DFT results

- AlFeSi2 (Cmcm): optB86b-vdW electronic density of states near the Fermi level (within about 0.2 eV) 0.365 states/eV per atom
- Al4Ni3Ag (P4/mmm): GGA-PBEsol electronic density of states near the Fermi level (within about 0.2 eV) 0.334 states/eV per atom, shear modulus (VRH average) 64.69 GPa, VRH-averaged elastic modulus E 170.6 GPa, C11 196.0 GPa, C12 136.4 GPa, C13 135.9 GPa
- Sn3Si (I-42d): rMS-RPBEl electronic density of states near the Fermi level (within about 0.2 eV) 0.492 states/eV per atom
- TcK2F6 (P-3m1), cell parameters taken from Ag2TcF6: GGA-PBEsol (remark: doubtful: the average over energy may be far from the value at the Fermi level itself, and can even change the other way) electronic density of states near the Fermi level (within about 0.2 eV) 1.614 states/eV per atom
- Pd4TiGe3 (I4/mmm): r2SCAN meta-GGA electronic density of states near the Fermi level (within about 0.2 eV) 0.364 states/eV per atom, shear modulus (VRH average) 17.22 GPa, VRH-averaged elastic modulus E 49.71 GPa, C11 200.1 GPa, C12 121.5 GPa, C13 130.2 GPa
- HfCo3B2 (P6/mmm), on the lattice of VCo3B2: r2SCAN meta-GGA electronic density of states near the Fermi level (within about 0.2 eV) 0.403 states/eV per atom, DOS spin polarization near E_F 7.38 %, largest on-site spin moment 0.077 μB
- Pt2SnS2Se4 (P3m1), -0.75% strain applied along the [0001] axis: r2SCAN+D3(BJ) electronic density of states near the Fermi level (within about 0.2 eV) 0.087 states/eV per atom, strain energy per atom 0.149 meV atom⁻¹, stress along the uniaxial loading direction (positive for tension) -0.162 GPa
- In4LiY5 (P4/mmm), under an applied pressure of 1 GPa: r2SCAN meta-GGA electronic density of states near the Fermi level (within about 0.2 eV) 0.621 states/eV per atom
- Fe3CoMn2 (C2/m): HSEsol electronic density of states near the Fermi level (within about 0.2 eV) 0.396 states/eV per atom, DOS spin polarization near E_F -48.85 %, largest on-site spin moment 3.519 μB
- Ta2HfS2Se4 (P3m1), under biaxial strain of +4.5% in the (0001) plane: TASK electronic density of states near the Fermi level (within about 0.2 eV) 0.591 states/eV per atom
- CuCaO2 (Cmmm), under biaxial strain of -1.5% in the (010) plane: OFR2 electronic density of states near the Fermi level (within about 0.2 eV) 0.271 states/eV per atom
- CrFe2AuN (P4/mmm): PBEsol+SOC electronic density of states near the Fermi level (within about 0.2 eV) 1.011 states/eV per atom, largest on-site spin moment 2.223 μB, largest magnitude of the atomic orbital moment μ_L 0.055 μB